compound  space group  functional  average DOS within approximately ±0.2 eV of the Fermi level [states/eV per atom]  average electron speed at the Fermi level [10⁵ m/s]  direction-averaged Drude plasma frequency [eV]  direction-averaged resistivity scaling figure of merit (ρ_0λ) [10⁻¹⁶ Ω m²]
MoRh2  Immm, #71  r²SCAN  1.026  4.023  6.581  6.156